Simulation summary

α-Al2O3, iron on the aluminum site (Fe_Al), charge 0, spin 5/2, about C3 symmetry, nucleus: Al with 6 O at 1.85 to 1.98 Å, 3.47 Å from the atom with the most spin, mean of 3 alike / PBEsol on HSE06 geometries (remark: the sign means little, as η is near 1) / aluminum-27 nuclear quadrupole coupling eQV_zz/h: 2.14 MHz
wurtzite AlN in P63mc, vacancy of Al, charge -1, spin 1, about Cs symmetry, nucleus: Al with 4 N at 1.87 to 1.89 Å, 1.87 Å from the atom with the most spin, mean of 2 alike / PBEsol on HSE06 geometries / aluminum-27 nuclear quadrupole coupling eQV_zz/h: -3.81 MHz / N↑ − N↓ in the atom's Voronoi cell: 0.001 electrons
Si, aluminum-boron pair (Al_Si–B_Si), charge -1, spin 1/2, about C3v symmetry, nucleus: Al with 1 B at 2.28 Å and 3 Si at 2.46 Å, part of the defect, 2.28 Å from the atom with the most spin / HSE06 (remark: probably depends on the cell's size) / aluminum-27 nuclear quadrupole coupling eQV_zz/h: 4.17 MHz / η: 0.00 / N↑ − N↓ in the atom's Voronoi cell: 0.103 electrons / N_s↑ − N_s↓ in the atom's PAW sphere: 0.003 electrons / p contribution to the site's PAW-sphere spin magnetisation: 0.043 electrons / d-orbital spin population in the atom's PAW sphere: 0.004 electrons